LaPd4Si12 (Im-3); r2SCAN; number of 5d electrons per lanthanum atom in filled states 2.2; centroid of the occupied La 5d PDOS (E_F = 0) -2.95 eV; number of 4f electrons per lanthanum atom in filled states 0.2; centroid of the occupied La 4f PDOS (E_F = 0) -1.42 eV; number of 4d electrons per palladium atom in filled states 9.2; centroid of the occupied Pd 4d PDOS (E_F = 0) -4.23 eV
Sc2Zn6Si3 (P-62m); r2SCAN; number of 3d electrons per scandium atom in filled states 2.1; centroid of the occupied Sc 3d PDOS (E_F = 0) -2.35 eV; number of 3d electrons per zinc atom in filled states 9.9; centroid of the occupied Zn 3d PDOS (E_F = 0) -8.29 eV; number of 3p electrons per silicon atom in filled states 3.9; centroid of the occupied Si 3p PDOS (E_F = 0) -3.80 eV
Y4PdTeSe2 (P2/m); r²SCAN+rVV10; number of 4d electrons per yttrium atom in filled states 2.1; centroid of the occupied Y 4d PDOS (E_F = 0) -2.96 eV; number of 4d electrons per palladium atom in filled states 9.3; centroid of the occupied Pd 4d PDOS (E_F = 0) -3.42 eV; number of 5s electrons per tellurium atom in filled states 1.6; centroid of the occupied Te 5s PDOS (E_F = 0) -12.71 eV
Rh3SnB (I4/mcm); r2SCAN; number of 2p electrons per boron atom in filled states 2.3; centroid of the occupied B 2p PDOS (E_F = 0) -4.88 eV
Sc4InGaO (Cmcm); r2SCAN; number of 3d electrons per scandium atom in filled states 1.7; centroid of the occupied Sc 3d PDOS (E_F = 0) -2.10 eV; number of 5s electrons per indium atom in filled states 1.3; centroid of the occupied In 5s PDOS (E_F = 0) -6.00 eV; number of 5p electrons per indium atom in filled states 2.8; centroid of the occupied In 5p PDOS (E_F = 0) -1.81 eV
VP2O7 (P21/c); r²SCAN+U; number of 3d electrons per vanadium atom in filled states 2.9; vanadium 3d band centre (filled states only, valence band top at zero) -3.79 eV; number of 3p electrons per phosphorus atom in filled states 1.1; phosphorus 3p band centre (filled states only, valence band top at zero) -6.41 eV; number of 2p electrons per oxygen atom in filled states 5.0; oxygen 2p band centre (filled states only, valence band top at zero) -4.04 eV
MoMnIrSi (F-43m); r2SCAN; number of 4d electrons per molybdenum atom in filled states 5.6; centroid of the occupied Mo 4d PDOS (E_F = 0) -2.71 eV; number of 3d electrons per manganese atom in filled states 5.6; centroid of the occupied Mn 3d PDOS (E_F = 0) -2.80 eV; number of 5d electrons per iridium atom in filled states 8.0; centroid of the occupied Ir 5d PDOS (E_F = 0) -3.75 eV
C10H8N2Se (P-1); r²SCAN+rVV10; number of 4p electrons per selenium atom in filled states 3.9; selenium 4p band centre (filled states only, valence band top at zero) -2.52 eV
SnAsSe3 (P63mc); r²SCAN+rVV10; number of 4p electrons per selenium atom in filled states 4.3; centroid of the occupied Se 4p PDOS (E_F = 0) -3.26 eV
BaY2Se4 (Cmcm); r²SCAN+rVV10; number of 5p electrons per barium atom in filled states 6.0; barium 5p band centre (filled states only, valence band top at zero) -12.27 eV; number of 4d electrons per yttrium atom in filled states 1.8; number of 4p electrons per selenium atom in filled states 4.9; selenium 4p band centre (filled states only, valence band top at zero) -1.81 eV
Ag2BiAsTe4 (P2/m); r²SCAN+rVV10; number of 5p electrons per tellurium atom in filled states 4.4; centroid of the occupied Te 5p PDOS (E_F = 0) -2.90 eV
Rb2Zn3PuF12 (C2/m); r²SCAN+U; number of 4p electrons per rubidium atom in filled states 6.0; rubidium 4p band centre (filled states only, valence band top at zero) -8.29 eV; number of 3d electrons per zinc atom in filled states 9.9; zinc 3d band centre (filled states only, valence band top at zero) -3.28 eV; number of 6d electrons per plutonium atom in filled states 1.1; plutonium 6d band centre (filled states only, valence band top at zero) -4.08 eV